Simulation summary

## Na2CaTi3W3FeCo5As9 in Cm
DFT (r2SCAN) results
crystallographic density Dx: 7.24 g/cm3
decomposition energy ΔEd (compound minus competing phases): 43 meV per atom
cohesive energy per atom: 4.56 eV/atom

## TiZr₄Si₃ in I4/mcm, No. 140
DFT (r2SCAN) results
crystallographic density Dx: 5.56 g/cm3
cohesive energy per atom: 6.02 eV/atom
D(EF): 0.889 per eV per atom

## Cr₄CuLiTe₈ in F4̄3m, No. 216
DFT (r2SCAN) results
crystallographic density Dx: 5.97 g/cm3
decomposition energy ΔEd (compound minus competing phases): 13 meV per atom
cohesive energy per atom: 3.17 eV/atom
D(EF): 0.38 per eV per atom

## V₃MnCl₈ in P3̄m1, No. 164
r2SCAN+U+rVV10 results
crystallographic density Dx: 3.11 g/cm3
decomposition energy ΔEd (compound minus competing phases): 0 meV per atom